crystal; symmetry; functional; result
CaIr2Zn4; I4/mmm; r²SCAN; "states at the Fermi level per eV per atom of its element (Ca 3d) 0.41; states at the Fermi level per eV per atom of its element (Ir 5d) 0.96; states at the Fermi level per eV per atom of its element (Zn 3d) 0.017"
V₄CoGaC₂; P6̄m2; r²SCAN; "states at the Fermi level per eV per atom of its element (V 3d) 0.72; states at the Fermi level per eV per atom of its element (Co 3d) 0.35; states at the Fermi level per eV per atom of its element (Ga 4s) 0.002; states at the Fermi level per eV per atom of its element (Ga 4p) 0.056; states at the Fermi level per eV per atom of its element (C 2p) 0.028"
Hf₇B₆C₃; Cmmm; r²SCAN; "states at the Fermi level per eV per atom of its element (Hf 5d) 0.32; states at the Fermi level per eV per atom of its element (B 2p) 0.061; states at the Fermi level per eV per atom of its element (C 2p) 0.11"
YNi3Si2; P63/mmc; r²SCAN; "states at the Fermi level per eV per atom of its element (Y 4d) 0.87; states at the Fermi level per eV per atom of its element (Ni 3d) 0.54; states at the Fermi level per eV per atom of its element (Si 3p) 0.32"
MgSi₂; R3̄m; r²SCAN; states at the Fermi level per eV per atom of its element (Si 3p) 0.18
Mg13Ag2; P-1; r²SCAN; states at the Fermi level per eV per atom of its element (Ag 4d) 0.028
SrRuGa₄; Pmma; r²SCAN; "states at the Fermi level per eV per atom of its element (Sr 4d) 0.33; states at the Fermi level per eV per atom of its element (Ru 4d) 0.78; states at the Fermi level per eV per atom of its element (Ga 4s) 0.037; states at the Fermi level per eV per atom of its element (Ga 4p) 0.34"
ZnCr₅Se₈; F4̄3m; r²SCAN; "states at the Fermi level per eV per atom of its element (Zn 3d) 0.008; states at the Fermi level per eV per atom of its element (Cr 3d) 0.62; states at the Fermi level per eV per atom of its element (Se 4p) 0.27"
ZrAgAu; Imm2; r²SCAN; "states at the Fermi level per eV per atom of its element (Zr 4d) 1.11; states at the Fermi level per eV per atom of its element (Ag 4d) 0.048; states at the Fermi level per eV per atom of its element (Au 5d) 0.075"
Sr₂Y₂Sn₂S; I4/mmm; r²SCAN; "states at the Fermi level per eV per atom of its element (Sr 4d) 0.059; states at the Fermi level per eV per atom of its element (Y 4d) 0.17; states at the Fermi level per eV per atom of its element (Sn 5s) 0.012; states at the Fermi level per eV per atom of its element (Sn 5p) 0.32; states at the Fermi level per eV per atom of its element (S 3p) 0.042"
AgCu₂TeSe₄; I4̄2m; r²SCAN+rVV10; "states at the Fermi level per eV per atom of its element (Ag 4d) 0.17; states at the Fermi level per eV per atom of its element (Cu 3d) 0.46; states at the Fermi level per eV per atom of its element (Te 5s) 0.31; states at the Fermi level per eV per atom of its element (Te 5p) 0.087; states at the Fermi level per eV per atom of its element (Se 4p) 0.84"
Zr₃RhPt₂Al₃; P6̄2m; r²SCAN; "states at the Fermi level per eV per atom of its element (Zr 4d) 0.75; states at the Fermi level per eV per atom of its element (Rh 4d) 0.24; states at the Fermi level per eV per atom of its element (Pt 5d) 0.19; states at the Fermi level per eV per atom of its element (Al 3p) 0.32"